Calculated properties

crystal	system	method	remark	result
hydroxylated monoclinic HfO2(-111) with 2.3 terminal and 2.3 bridging OH/nm²	reaction O-Hf(NMe2)3* + OH → O-Hf(NMe2)2(OH)* + NMe2 (ligand's substitution by a radical; following O-H* + Hf(NMe2)4 → O-Hf(NMe2)3* + HNMe2; the grafted Hf is bonded to two O of the surface), in-plane supercell area 1.31 nm²	r2SCAN+rVV10	not checked against measurements	reaction energy (from the separated reactants to the separated products) -1.89 eV
reaction Rh(EtCp)(chd)* + O* → Rh(chd)* + cyclo[C(CH2CH3)CH(O)CHCHCH]* on Rh(100)	chd: 1,3-cyclohexadiene	RPBE//rev-vdW-DF2	this method puts whole depositions too far uphill	reaction energy (each species adsorbed separately) -1.18 eV
ZnSnO3 in the amorphous state	reaction Sn-O + HF → Sn-F + H-O of one molecule with one Sn-O bond, one reaction site chosen for a low transition state: 2 Å bond, attacked Sn 5-fold coordinated by O, leaving O linked to 2 Sn and 1 Zn, making angles of 126° and 132° with the bond	r2SCAN on r2SCAN+rVV10 geometries	the same calculation in r2SCAN+rVV10 missed its lab check on reaction energies; a learned potential made the glass; the search is unsure in glasses with a metal; the molecule falls apart with no barrier; the attacked bond doesn't fully break	reaction energy (from the free gas and the empty glass, negative if favourable) -0.04 eV
reaction Ir(EtCp)(cod)* + O* → Ir(EtCp)* + cyclo[CH(O)CH2CH2CHCHCH2CH2CH]* on Ir(100)	cod: 1,5-cyclooctadiene	RPBE//rev-vdW-DF2	this method puts whole depositions too far uphill	reaction energy (each species adsorbed separately) -2.04 eV
the reaction Zr(CH3)2(Cp)* → Zr(CH3)(Cp)* + CH3* on Si-terminated ZrSi2(021) (axes c < a < b)	-	rev-vdW-DF2	this method puts whole depositions too far uphill	reaction energy (each species adsorbed separately) -1.17 eV
dissociation of adsorbed N2H4 into adsorbed NH2NH and H on O-precovered Ru(10-15) (8.9 O atoms per nm²)	slab cell with a surface area of 1.35 nm²	RPBE//rev-vdW-DF2	not checked against measurements; the layer rearranges into a higher form than its reference, and a lower one may exist; the search may have missed a lower arrangement of the layer	reaction energy (each species adsorbed separately) 0.65 eV
hydroxylated wurtzite ZnO(0001), with 5.6 bridging OH per nm²	reaction O-H* + O-Zn(OH)* → (O)2Zn* + H2O (condensation; following O-H* + ZnMe2 → O-ZnMe* + CH4 and then O-ZnMe* + H2O → O-Zn(OH)* + CH4; the grafted Zn is bonded to one O and one OH of the surface), 1.08 nm² cell	RPBE//r2SCAN+rVV10	not checked against measurements; the polar slab has an unscreened field	reaction energy (to the separated products, at the best site found) 1.31 eV
NH2* + O* -> NH* + OH* step on the Al-terminated Ni2Al3(10-11) slab	-	RPBE//rev-vdW-DF2	not checked against measurements	reaction energy (each species adsorbed separately) 0.70 eV
reaction Si(CH3)2(OCH(CH2N(CH3)2)(CH3))* → dmap* + Si(CH3)2* on Ni(111)	dmap: 1-dimethylamino-2-propoxide	optB88-vdW//rev-vdW-DF2	not checked against measurements	reaction energy (each species adsorbed separately) 0.20 eV
elementary step AlH2Br* → AlHBr* + H* on D0₂₃-type ZrAl3(110) with Al termination	-	RPBE//rev-vdW-DF2	this method puts whole depositions too far uphill	reaction energy (each species adsorbed separately) 0.16 eV
clean (100) surface of MgO	ligand transfer O* + SiF4 → O-SiF3* + F*, which hands F to a top Mg atom (originally bonded to 5 O), 1.41 nm² slab cell	r2SCAN+rVV10	not checked against measurements; includes a rearrangement of the surface	reaction energy (from the separated reactants to the product) 0.09 eV
the reaction Al(CH3)2ClF* + RuF4* → Ru(CH3)F4* + Al(CH3)ClF* on Al/Ru-terminated RuAl(110)	-	optB88-vdW//rev-vdW-DF2	this method puts whole depositions too far uphill; an adsorbate has partly split	reaction energy (each species adsorbed separately) -0.26 eV
reaction Co(cyclo[CCHCHCHCH])* → Co* + cyclo[CCHCHCHCH]* on Co/Si-terminated CoSi2(110)	-	r2SCAN+rVV10//rev-vdW-DF2	this method puts whole depositions too far uphill	reaction energy (each species adsorbed separately) -0.32 eV
surface step SiH3CH3(ads) → CH3(ads) + SiH3(ads) on Co/Si-terminated CoSi(100) with a preadsorbed Cp coverage of 1.9 nm⁻²	slab cell with a surface area of 1.56 nm²	rev-vdW-DF2	not checked against measurements; it may split as it lands	reaction energy (each species adsorbed separately) -0.08 eV
SiOCN (amorphous, 11 at% H, model formula Si40O40N18C10H14)	reaction Si-N + CH3OH → Si-OCH3 + H-N of one molecule with one Si-N bond, one typical site, d(Si–N) = 1.78 Å, ∠Si–N–Si = 109° and 126° to this bond, attacked Si coordination 1 O + 2 N + 1 C, leaving N coordination 3 Si	r2SCAN+rVV10	this method missed its lab check on reaction energies; the glass is a bond-switching model; the attacked bond doesn't fully break	reaction energy (from the free gas and the empty glass, negative if favourable) 1.53 eV
hydroxylated monoclinic ZrO2(-111), with 4.5 bridging OH per nm²	reaction O-AlMe(OiPr)* + H2O → O-Al(OH)(OiPr)* + CH4 (co-reactant's ligand exchange; following O-H* + AlMe2(OiPr) → O-AlMe(OiPr)* + CH4; the grafted Al is bonded to two O of the surface), A_cell = 1.33 nm²	RPBE//r2SCAN+rVV10	not checked against measurements	reaction energy (from the separated reactants to the separated products) -1.23 eV; reaction energy (from the separated reactants to the separated products, at the best site found) -1.36 eV; reaction energy (from the separated reactants to the adsorbed products, before desorption) -1.13 eV; desorption energy of the gaseous product -0.10 eV
clean (100) surface of CaO	ligand transfer O* + CCl4 → O-CCl3* + Cl*, which hands Cl to a top Ca atom (originally bonded to 5 O), 1.37 nm² slab cell	r2SCAN+rVV10	not checked against measurements	reaction energy (from the separated reactants to the product) -2.93 eV
(101)-oriented alpha-cristobalite SiO2 with a silanol number of 4.9 OH/nm2 (all single silanols)	reaction Mg-O-H* + ZrCl4 → Mg-O-ZrCl3* + HCl (next cycle's ligand exchange; following O-H* + MgCp2 → O-Mg(C5H5)* + CpH and then O-Mg(C5H5)* + H2O → O-Mg(OH)* + CpH; the grafted Mg is bonded to two O and one OH of the surface), A_cell = 1.63 nm²	HSE06-D3(BJ)//r2SCAN+rVV10	not checked against measurements; the reference surface relaxed to a lower form; the starting fragment isn't quite the equation's; the surface rearranged as it relaxed	reaction energy (from the separated reactants to the separated products) -0.39 eV
Si(100)-(2×1), with one I on each dimer atom	etch step F2(g) → F (on a further I) + F (on a further I), with none of the surface's bonds parted, and I-I formed (the first reaction of F2 near the Si-Si dimer bond of (*Si)2(*SiI)SiI), 1.18 nm² cell	r2SCAN+rVV10	not checked against measurements; includes the strain of a crowded layer	reaction energy (from the separated reactants to the product) -1.45 eV
H/AlN(0001), with the reaction site excluded from the H coverage	reaction C2H5* + H* → C2H6(g) (recombinative desorption) at two neighbouring top atoms (Al-C2H5 and Al-H), 0.75 ML H coverage, 1.00 nm² surface cell	r2SCAN+rVV10	not checked against measurements	reaction energy (to the separated products) 2.77 eV
amorphous TiSi2O6	reaction Si-O + NH3 → Si-NH2 + H-O of one molecule with one Si-O bond, at one 1.61 Å bond picked for a low product, with the attacked Si bonded to 4 O, and the leaving O to 1 Si and 1 Ti at an angle of 159° to the bond	r2SCAN+rVV10	this method missed its lab check on reaction energies; a learned potential made the glass; other bonds change too; the search is unsure in glasses with a metal; includes a lasting rearrangement of the glass	reaction energy (from the free gas and the empty glass, negative if favourable) -0.82 eV
the reaction BOC(CH3)(CHC(CH3)(O))* → acac* + B* on Pt(111)	acac: acetylacetonate	r2SCAN+rVV10//rev-vdW-DF2	not checked against measurements	reaction energy (each species adsorbed separately) 1.34 eV
the reaction COH* → CO* + H* on Al-terminated NiAl(100)	-	optB88-vdW//rev-vdW-DF2	not checked against measurements	reaction energy (each species adsorbed separately) -1.39 eV
otherwise H-saturated Ge(001)(2×1)	reaction SiH2Cl2(g) → SiH2Cl* + Cl* (dissociative adsorption; SiH2Cl goes to the Ge atom and Cl to the B atom) at the two atoms of one dimer (bare Ge and bare B), in-plane supercell area 2.56 nm²	HSE06-D3(BJ)//r2SCAN+rVV10	not checked against measurements; its electronic state is in doubt	reaction energy (from the separated reactants to the product) -1.29 eV
reaction Mo((CH3)3CN)2* → Mo((CH3)3CN)* + (CH3)3CN* on Mo/Si-terminated tetragonal MoSi2(110)	-	optB88-vdW//rev-vdW-DF2	this method puts whole depositions too far uphill	reaction energy (each species adsorbed separately) 0.52 eV
hydrogen-passivated germanium (110) surface outside the reaction site	reaction Si2H5* + H* → SiH2* + SiH4(g) (elimination from an adsorbed fragment; the group's SiH3 leaves with the other site's H) at two bonded surface atoms (Ge-Si2H5 and Ge-H), in-plane supercell area 1.36 nm²	rev-vdW-DF2//r2SCAN+rVV10	not checked against measurements	reaction energy (to the separated products, at the best site found) 1.50 eV
elementary step CH2CCHCC* → CH2CCH* + C2* over Al/Cu-terminated η2-CuAl(001) with lattice axes ordered b < c < a	-	RPBE//rev-vdW-DF2	not checked against measurements	reaction energy (each species adsorbed separately) 0.87 eV
reaction [CH3][N]1[Si]2[N]([CH3])[C]12[CH3]* → cyclo[C(CH3)(NCH3)N(CH3)Si]* on Ni/Si-terminated NiSi(010) (axes b < a < c)	-	RPBE//rev-vdW-DF2	not checked against measurements; a bond is so stretched that an adsorbate may be little more than its pieces	reaction energy (each species adsorbed separately) 0.86 eV
surface decomposition of MoCl4* to MoCl3* + Cl* on the Si termination of Mo5Si3(110)	-	rev-vdW-DF2	this method puts whole depositions too far uphill; a bond is so stretched that an adsorbate may be little more than its pieces	reaction energy (each species adsorbed separately) -1.36 eV
surface step AlH(CH3)2(ads) → AlH(CH3)(ads) + CH3(ads) on Al/Sc-terminated Al3Sc(111) with a preadsorbed Cp coverage of 3.0 nm⁻²	slab cell with a surface area of 2.03 nm²	optB88-vdW//rev-vdW-DF2	this method puts whole depositions too far uphill; the surface itself rearranges; may include a further rebuilding of the surface	reaction energy (each species adsorbed separately) -0.17 eV
Si0.5Ge0.5(100)-(2×1), with one F on each dimer atom	etch step (*Ge)GeF3 + *Ge-F → *Ge + *Ge + GeF4(g) (GeF4 leaving, with a neighbour's F; once the site has reacted with 2 F2), 1.22 nm² cell	RPBE//r2SCAN+rVV10	not checked against measurements; one random arrangement of the alloy	reaction energy (to the adsorbed products, before desorption) 0.36 eV
Ta2O5 in the amorphous state	reaction Ta-O + CH3OH → Ta-OCH3 + H-O of one molecule with one Ta-O bond, breaking one 1.9 Å bond, chosen for its low saddle-point energy, between an attacked Ta with 6 O ligands and a leaving O linking 2 Ta at an angle of 130°	PBE0-D3(BJ) on r2SCAN+rVV10 geometries	the same calculation in r2SCAN+rVV10 missed its lab check on reaction energies; a learned potential made the glass; other bonds change too; the search is unsure in glasses with a metal; the attacked bond doesn't fully break	reaction energy (from the free gas and the empty glass, negative if favourable) -0.42 eV